First-principles data

orthorhombic SnSr$_{2}$ (space group Pnma) / the study of doping limits (r2SCAN, against HSE06's band edges) / p-type doping limit above the VBM: -0.52 eV
hexagonal Al$_{3}$Ta$_{2}$Hf$_{2}$ (0001) surface (space group P6/mmm) / the study of adsorption in HSE06+D4 (starting from r2SCAN's structures) / adsorption energy of hydrogen from HSE06 with the D4 dispersion correction: -1.214 eV
LaGe (space group Cmcm) / r2SCAN / average energy of a set of vacancies: 1.69 eV
cubic tricobalt tetrasulfide (space group Fd$\bar{3}$m) / r2SCAN / G: 65 GPa / E-modulus: 162 GPa